DFT results

[PET-MAD-S 1.6 (machine-learned potential)] In4SeS4 [C2/m]: GH = 26.68 GPa, E_Hill = 68.39 GPa, Voigt-Reuss-Hill Poisson ratio ν_VRH = 0.282, polycrystalline P-wave velocity = 4.093 km s⁻¹, polycrystalline transverse sound velocity = 2.257 km s⁻¹, Debye temperature from elastic wave velocities = 261.5 K